First-principles data

r²SCAN-D4/SMD//B3LYP-D4 gives the aqueous cleavage of the Si-N bond of Si(NH2)2(OH)-NHSiH3 (a cluster model of silicon nitride) by water (helped by acetic acid) (3 further explicit waters, etchant at 1 mol/L, associative path) (remark: this method missed its lab check; the change with temperature is unreliable; probably overstates the barrier, as another protonated group would leave first; ωB97M-V's Si-N barriers are far below those from measured etch rates) a log10 of the Eyring rate per bond in s⁻¹ (80 °C, 1 mol/L of etchant) of 7.3. PBE0-D3(BJ)/SMD//B3LYP-D4 predicts that the splitting by HF, with water as the solvent, of the Si–O bond in the SiH<sub>2</sub>(SiH<sub>3</sub>)-OH cluster used to model silicon (associative attack at 1 molar etchant, with 3 more water molecules included explicitly) (remark: this method missed its lab check; the change with temperature is unreliable) has a log10 of the Eyring rate per bond in s⁻¹ (80 °C, 1 mol/L of etchant) of 3.4. PBE0-D3(BJ)/SMD//B3LYP-D4 gives the aqueous cleavage of the Si-O bond of Si(OH)2-O in the ring Si(OH)2O(Si(OH)2O)2 (a cluster model of strained SiO2) by HF with H3O⁺ (1 M pre-complexed etchant, +3 explicit H2O, associative route) (remark: this method missed its lab check; the change with temperature is unreliable) a log10 of the Eyring rate per bond in s⁻¹ (80 °C, 1 mol/L of preassociated etchant) of 3.6. DLPNO-CCSD(T)/CBS//B3LYP-D4 plus ωB97M-V/SMD solvation gives the Si-O bond-breaking step in wet etching of SiO<sub>2</sub> (modeled by the Si(OH)<sub>3</sub>-OSiH<sub>3</sub> cluster) by liquid water (1 further explicit water, in pure water, associative path) (remark: this method missed its lab check; the change with temperature is unreliable) a log10 of the Eyring rate per bond in s⁻¹ (80 °C, in pure water) of -6.6 and a log10 of the Eyring rate per bond in s⁻¹ (160 °C, in pure water) of -4.7.